Calculated properties

Task: estimate the DFT (PBEsol) result for a (110)-oriented surface of CuIrS$_2$ in P2$_1$/m (12.2 Å thick).
Answer: mean NN distance 2.245 Å, film thickness measured between the outermost atomic centers 10.26 Å and closest atom–atom distance 2.168 Å

Q: What does PET-OMat-S (machine-learned potential) give for the (010) surface of Ni2CuAl4 in Amm2 (4.1 Å film)?
A: The γ$_{surf}$ is 1.8 J/m2.

Q: What does r²SCAN+rVV10 give for a (110)-oriented surface of WMo$_2$Cr in P4/mmm (4.3 Å thick)?
A: The electronic DOS in a window of about ±0.2 eV centered on the Fermi energy is 1.021 states/eV per atom.

Task: estimate the DFT (PBEsol) result for Sc$_2$ZnAl$_3$ in P6$_3$/mmc.
Answer: formation energy per atom -0.5 eV per atom